Computed values

CuGaF4 (P2_1/c, no. 14) was studied in r²SCAN+D4, where its shear modulus μ equals 19 GPa and its elastic modulus equals 48 GPa.
monoclinic GaAlO3 (C2/m, no. 12) was studied in r2SCAN, where its shear modulus μ equals 96 GPa and its elastic modulus equals 246 GPa.
Within r2SCAN, La3Pd6Ga2 (Im-3m) is found to have a shear modulus μ of 38 GPa and an elastic modulus of 98 GPa.
Within r2SCAN, orthorhombic GdTiO3 is found to have a shear modulus μ of 81 GPa and an elastic modulus of 213 GPa.
Within r2SCAN, Sn2OIF (Ama2, no. 40) is found to have a shear modulus μ of 15 GPa and an elastic modulus of 35 GPa.
Within PBEsol, TbCuGeH2 (P6_3/mmc, no. 194) is found to have a shear modulus μ of 86 GPa and an elastic modulus of 206 GPa.
Fe3Pd2 (I4/mmm, no. 139) was studied in r2SCAN, where its shear modulus μ equals 52 GPa and its elastic modulus equals 143 GPa.
PdP3 (Im-3, no. 204) was studied in PBEsol, where its shear modulus μ equals 60 GPa and its elastic modulus equals 156 GPa.
Within r2SCAN, CuCo4InSe8 (F-43m, no. 216) is found to have a shear modulus μ of 44 GPa and an elastic modulus of 113 GPa.
FeAl3N4 (P6_3mc, no. 186) was studied in PBEsol, where its shear modulus μ equals 92 GPa and its elastic modulus equals 240 GPa.
Within r²SCAN+D4, ZrNb2 (P-3m1, no. 164) is found to have a shear modulus μ of 22 GPa and an elastic modulus of 63 GPa.
ScHfN2 (P4/mmm, no. 123) was studied in r2SCAN, where its shear modulus μ equals 191 GPa and its elastic modulus equals 457 GPa.
Cs3Fe4Co2As6 (Immm, no. 71) was studied in r2SCAN, where its shear modulus μ equals 24 GPa and its elastic modulus equals 59 GPa.
Al15Si3P11 (Pmm2, no. 25) was studied in r2SCAN, where its shear modulus μ equals 44 GPa and its elastic modulus equals 112 GPa.
PtAsP (P2_13, no. 198) was studied in r2SCAN, where its shear modulus μ equals 115 GPa and its elastic modulus equals 282 GPa.
YRhTe (F-43m) was studied in r2SCAN, where its shear modulus μ equals 49 GPa and its elastic modulus equals 127 GPa.
LiGaTi2O6 (P-31m, no. 162) was studied in r2SCAN, where its shear modulus μ equals 97 GPa and its elastic modulus equals 249 GPa.
Within r2SCAN, LiMgScWN4 (Pc, no. 7) is found to have a shear modulus μ of 57 GPa and an elastic modulus of 146 GPa.
PtI2 (Pnnm, no. 58) was studied in r2SCAN, where its shear modulus μ equals 5 GPa and its elastic modulus equals 13 GPa.
Within r2SCAN, PdPt4S5 (Cccm) is found to have a shear modulus μ of 33 GPa and an elastic modulus of 91 GPa.
Hf3Ti4GeO16 (P2/c) was studied in r2SCAN, where its shear modulus μ equals 82 GPa and its elastic modulus equals 214 GPa.
NiCo2(PO4)2 (C2/m, no. 12) was studied in r²SCAN+U, where its shear modulus μ equals 75 GPa and its elastic modulus equals 195 GPa.
Within r2SCAN, TiW18O38 (C2/m) is found to have a shear modulus μ of 141 GPa and an elastic modulus of 363 GPa.
Within PBEsol, Ra3ThHg4 (P4/mmm, no. 123) is found to have a shear modulus μ of 17 GPa and an elastic modulus of 45 GPa.